Cr$_{3}$Ga in Pm$\bar{3}$n, no. 223
functional: PBEsol
crystallographic density D$_{x}$: 8.042 g/cm^3
⟨d$_{NN}$⟩: 2.334 angstrom
a-axis lattice constant: 4.534 angstrom
mean bond length between the Cr site and its 14 nearest neighbours: 2.635 angstrom
expt.: a = 4.645 Å (Cr3Si type)

Co$_{2}$PtNi$_{9}$ in P4/mmm, no. 123
functional: PBE
crystallographic density D$_{x}$: 10.26 g/cm^3
⟨d$_{NN}$⟩: 2.480 angstrom
a-axis lattice constant: 3.573 angstrom
c lattice constant: 10.66 angstrom
mean bond length between the Co site and its 12 nearest neighbours: 2.496 angstrom